- bare Ru(0001) vs. methylated a-SiO$_2$ as a SiOCH model (2.8 nm⁻² Si-CH$_3$, 1.4 nm⁻² OH), initial uptake of bis(acetylacetonato)dicarbonylruthenium with no inhibitor, precursor supplied at 10 Pa: transition-state theory on r2SCAN+rVV10 (no better than guessing on published processes) (remark: this method missed its lab check on sticking probabilities; first steps on ideal surfaces, not a film's selectivity; one patch of a glass that a learned potential made; the slab may have a lower form; this approach missed its lab check on selectivity; uptake on Ru(0001) may be too high) log10 of the uptake rate on Ru(0001) over that on SiOCH (250 °C) 10.6, log10 of the uptake rate on Ru(0001) over that on SiOCH (350 °C) 10.0